Calculated properties

formula & symmetry & case & method & result \\
\hline
Mo$_{3}$S$_{4}$Te$_{4}$W & Cm & - & PBEsol & calculated widest DOS gap near the Fermi level E$_{F}$ 0.503 eV; calculated occupied-unoccupied gap 0.503 eV \\
InO$_{3}$Sc & R3m & (11$\bar{2}$0) surface, slab thickness = 5.1 Å & HSE06 & calculated direct band gap 3.543 eV \\
FeCo3Ga2 & P4/mmm & (110) surface, 6.0 Å film & HSE12s & max. atomic spin moment m$_{s}$ 3.427 Bohr magnetons \\
LiPSr & P$\bar{6}$m2 & (11$\bar{2}$0) surface, slab thickness = 4.2 Å & TASK & calculated energy gap 0.0 eV \\